Calculated properties

With r2SCAN, we obtain for Co3Sn2Se2 [No. 166] a bulk modulus of 103 GPa. Calculations on B2 PrMg with r2SCAN yield a bulk modulus of 38 GPa. With r2SCAN, we obtain for BaNiSc2S4 [No. 63] a bulk modulus of 82 GPa. Calculations on CaSc2S3 [P-3m1] with r2SCAN yield a bulk modulus of 88 GPa. Calculations on Pd2MoO6 [P42/mnm] with r2SCAN yield a bulk modulus of 201 GPa. With r²SCAN+rVV10, we obtain for C22H28MnN4O6 [No. 2] a bulk modulus of 21 GPa. With r²SCAN+rVV10, we obtain for Hg2Br3F [No. 12] a bulk modulus of 10 GPa. With r²SCAN+U, we obtain for NiPdO3 [No. 44] a bulk modulus of 159 GPa. With r2SCAN, we obtain for CaGeO3 [No. 2] a bulk modulus of 74 GPa. In the lab, it shows a bulk modulus of 82 GPa (wollastonite). With r²SCAN+rVV10, we obtain for TaNb2S6 [No. 12] a bulk modulus of 46 GPa. With r²SCAN+rVV10, we obtain for CaYAuTe3 [No. 11] a bulk modulus of 43 GPa. Calculations on RbLiCdS2 [No. 119] with r²SCAN+rVV10 yield a bulk modulus of 30 GPa.